First-principles data

## amorphous GaZnO_x (Ga/Zn = 1/1), O atom (neighbours Ga at 1.83 Å (which has 4 O), Ga at 1.86 Å (4 O), Zn at 1.94 Å (4 O)), quenched structure 4, no defects, broadening of 1 eV, energy axis shifted so the ZnO peak matches experiment
LAK with a full core hole on r2SCAN geometries results
remark: not checked against measurements; a learned potential made the glass
O K-edge σ$_{abs}$ at peak 1 of 3: 1.00 Mb
O K-edge absorption cross section at the 2nd of 3 peaks: 1.06 Mb
peak absorption cross section σ$_{peak}$ at the oxygen K edge (3rd peak out of 3): 0.39 Mb

## amorphous multicomponent oxide with In, Ga and Zn cations in a mole ratio of 3:1:2, O atom (neighbours In at 2.11 Å (which has 6 O), In at 2.14 Å (6 O), In at 2.18 Å (6 O), In at 2.43 Å (7 O), Zn at 2.49 Å (5 O)), quenched structure 6, no defects, broadening of 1 eV, energy axis shifted so the ZnO peak matches experiment
r2SCAN with half a core hole results
remark: not checked against measurements; a learned potential made the glass
O K-edge σ$_{abs}$ at peak 1 of 2: 1.04 Mb
O K-edge absorption cross section at the 2nd of 2 peaks: 1.08 Mb

## amorphous InZnO_x (In/Zn = 1/5), O atom (neighbours Zn at 1.94 Å (which has 4 O), Zn at 1.96 Å (4 O), Zn at 2.00 Å (4 O), In at 2.20 Å (6 O)), quenched structure 1, no defects, broadening of 1 eV, energy axis shifted so the ZnO peak matches experiment
r2SCAN with half a core hole results
remark: not checked against measurements; a learned potential made the glass
O K-edge σ$_{abs}$ at peak 1 of 3: 1.20 Mb
O K-edge absorption cross section at the 2nd of 3 peaks: 1.00 Mb
peak absorption cross section σ$_{peak}$ at the oxygen K edge (3rd peak out of 3): 0.41 Mb

## amorphous InGaO_x (In/Ga = 3/1), O atom (neighbours Ga at 1.81 Å (which has 4 O), In at 2.09 Å (6 O), In at 2.13 Å (5 O)), quenched structure 6, no defects, broadening of 1 eV, energy axis shifted so the ZnO peak matches experiment
r2SCAN with a full core hole results
remark: not checked against measurements; a learned potential made the glass
O K-edge σ$_{abs}$ at peak 1 of 5: 1.32 Mb
O K-edge absorption cross section at the 2nd of 5 peaks: 0.77 Mb
peak absorption cross section σ$_{peak}$ at the oxygen K edge (3rd peak out of 5): 0.80 Mb
photoabsorption cross-section σ at O K-edge peak 4 of 5: 0.51 Mb
photoabsorption cross-section σ at O K-edge peak 5 of 5: 0.49 Mb

## amorphous multicomponent oxide with In, Ga and Zn cations in a mole ratio of 1:4:1, O atom (of a hydroxyl; neighbours Ga at 1.90 Å (which has 4 O), Ga at 2.05 Å (5 O); H at 0.984 Å; 0.98 Å from the defect) at interstitial H (charge +1; as a hydroxyl; nearest metals Ga at 2.4 Å, Ga at 2.4 Å, Ga at 2.8 Å, Zn at 3.0 Å and Ga at 3.1 Å), broadening of 1 eV, energy axis shifted so the ZnO peak matches experiment
r2SCAN with a full core hole results
remark: not checked against measurements; a learned potential made the glass
cross-section at the top of the only O K-edge NEXAFS peak: 1.85 Mb

## amorphous multicomponent oxide with In, Ga and Zn cations in a mole ratio of 1:3:2, O atom (neighbours Zn at 1.98 Å (which has 4 O), Zn at 2.02 Å (5 O), Ga at 2.03 Å (5 O), In at 2.07 Å (4 O)), quenched structure 7, no defects, broadening of 1 eV, energy axis shifted so the ZnO peak matches experiment
r2SCAN with half a core hole results
remark: not checked against measurements; a learned potential made the glass
O K-edge σ$_{abs}$ at peak 1 of 3: 1.04 Mb
O K-edge absorption cross section at the 2nd of 3 peaks: 0.89 Mb
peak absorption cross section σ$_{peak}$ at the oxygen K edge (3rd peak out of 3): 0.76 Mb

## amorphous InZnO_x (In/Zn = 1/3), O atom (neighbours Zn at 1.94 Å (which has 3 O), Zn at 2.01 Å (4 O), Zn at 2.02 Å (4 O), Zn at 2.15 Å (4 O); 1.52 Å from the defect) at an O vacancy (charge +2; the missing O was bonded to 4 Zn; nearest metals Zn at 1.8 Å, Zn at 1.9 Å, Zn at 2.0 Å, Zn at 2.1 Å and Zn at 3.0 Å), broadening of 1 eV, energy axis shifted so the ZnO peak matches experiment
r2SCAN with a full core hole results
remark: not checked against measurements; a learned potential made the glass
O K-edge σ$_{abs}$ at peak 1 of 3: 1.06 Mb
O K-edge absorption cross section at the 2nd of 3 peaks: 0.85 Mb
peak absorption cross section σ$_{peak}$ at the oxygen K edge (3rd peak out of 3): 0.54 Mb

## amorphous multicomponent oxide with In, Ga and Zn cations in a mole ratio of 2:3:1, O atom (neighbours Ga at 1.81 Å (which has 4 O), Ga at 1.85 Å (3 O), In at 2.24 Å (6 O); 3.26 Å from the defect) at an O vacancy (charge 0; the missing O was bonded to 1 In and 2 Ga; nearest metals Ga at 1.7 Å, Ga at 1.8 Å, In at 2.6 Å, In at 3.2 Å and Zn at 3.5 Å), broadening of 1 eV, energy axis shifted so the ZnO peak matches experiment
LAK with a full core hole on r2SCAN geometries results
remark: not checked against measurements; a learned potential made the glass
O K-edge σ$_{abs}$ at peak 1 of 2: 0.81 Mb
O K-edge absorption cross section at the 2nd of 2 peaks: 1.00 Mb